Ag2Zn3Al intermetallic (C2/m)
functional: r2SCAN meta-GGA
C_abs/V of a small sphere in water (400–700 nm): 7.4 μm²/μm³
C_abs/V of a small sphere in water (700–1350 nm): 2.1 μm²/μm³

calcium nickel aluminum silicide Ca2Ni6AlSi (R-3)
functional: r2SCAN meta-GGA
ε″ (interband, 3 eV): 10
ε″ (interband, 5 eV): 5.8

lanthanum palladium silver phosphide La2Pd4AgP3 (P-4m2)
functional: r2SCAN meta-GGA
reflectance at 450 nm: 43 %
reflectance at 550 nm: 40 %
reflectance at 633 nm: 43 %
reflectance at 650 nm: 44 %

calcium zirconium fluoride CaZr2F11 (Ibam)
functional: HSE06 hybrid DFT
largest absolute integrated magnetization in any F atomic sphere: 0.13 μB

Cs2LiScAt6 (Fm-3m)
functional: r²SCAN+rVV10
mean atoms-in-molecules (AIM) basin volume for Cs: 42.0 Å³
mean atoms-in-molecules (AIM) basin volume for Li: 4.3 Å³
mean atoms-in-molecules (AIM) basin volume for Sc: 12.0 Å³
mean atoms-in-molecules (AIM) basin volume for At: 54.9 Å³

Ba2GaSn2 intermetallic (C2/m)
functional: r2SCAN meta-GGA
reflectance at 450 nm: 52 %
reflectance at 550 nm: 50 %
reflectance at 633 nm: 49 %
reflectance at 650 nm: 48 %

sodium vanadium nitride NaVN2 (I-42d)
functional: r2SCAN meta-GGA
electron effective mass m*: 1.10 m_e

MnGeOS (P4/nmm)
functional: r2SCAN meta-GGA
mean atoms-in-molecules (AIM) basin volume for Mn: 10.1 Å³
mean atoms-in-molecules (AIM) basin volume for Ge: 18.7 Å³
mean atoms-in-molecules (AIM) basin volume for O: 13.1 Å³
mean atoms-in-molecules (AIM) basin volume for S: 23.6 Å³

titanium sulfide Ti7S12 (P-1)
functional: r2SCAN meta-GGA
mean atoms-in-molecules (AIM) basin volume for Ti: 9.0 Å³
mean atoms-in-molecules (AIM) basin volume for S: 24.1 Å³

scandium zirconium tin carbide ScZr3Sn2C2 (P3m1)
functional: r2SCAN meta-GGA
Sc 3d partial density of states at the Fermi level per eV per Sc atom: 0.38
Zr 4d partial density of states at the Fermi level per eV per Zr atom: 0.58
Sn 5s partial density of states at the Fermi level per eV per Sn atom: 0.021
Sn 5p partial density of states at the Fermi level per eV per Sn atom: 0.22
C 2p partial density of states at the Fermi level per eV per C atom: 0.061

cesium protactinium uranium selenide Cs2Pa2USe6 (C2/m)
functional: r²SCAN+rVV10
net magnetization: 0.55 μB per atom

radium actinium tantalum oxide Ra2AcTaO6 (C2/m)
functional: r2SCAN meta-GGA
EFG tensor eigenvalue Vzz for Ra: -9.91 ×10²¹ V/m²
Ra-site field-gradient asymmetry parameter: 0.86
EFG tensor eigenvalue Vzz for Ac: -10.1 ×10²¹ V/m²
Ac-site field-gradient asymmetry parameter: 0.70
EFG tensor eigenvalue Vzz for Ta: -1.29 ×10²¹ V/m²
Ta-site field-gradient asymmetry parameter: 0.78

cesium iridium hydride Cs4IrH6 (R-3c)
functional: r²SCAN+rVV10
C_abs/V of a small sphere in water (400–700 nm): 2.3 μm²/μm³
C_abs/V of a small sphere in water (700–1350 nm): 14 μm²/μm³

Ni2Al (C2/m)
functional: r2SCAN meta-GGA
EFG tensor eigenvalue Vzz for Al: 0.69 ×10²¹ V/m²
Al-site field-gradient asymmetry parameter: 0.00
magnitude of the Al quadrupole coupling constant: 2.43 MHz
Al NQR frequency ν_NQR (highest line): 0.730 MHz

lithium cerium yttrium selenide Li3CeY2Se6 (C2/m)
functional: r2SCAN meta-GGA
mean atomic volume: 24.0 Å³/atom

chromium titanium sulfide Cr2TiS4 (Cm)
functional: r2SCAN meta-GGA
electron effective mass m*: 2.50 m_e